Simulation summary

Crystal  Symmetry  Case  Theory  Remark  Fractional contribution of the defect's fluorine atom to the kinetic energy of the mode  Squared amplitude of the normalised mass-weighted eigenvector on one N atom at a distance of 1.52 Å from the defect F  Kinetic energy distribution (KED) fraction for one nitrogen atom in the vicinity of the defect  Inclination to the c axis of the motion of the fluorine atom in the defect [°]
wurtzite gallium nitride  P63mc, No. 186  Zn-for-Ga substitution adjacent to interstitial F, charge 0, C1 symmetry, local vibrational mode: the highest of 2, mainly a stretch of N-F  r2SCAN  the structure may be metastable in r2SCAN; may lie within the host's longitudinal optical band  0.38  0.34  0.13  77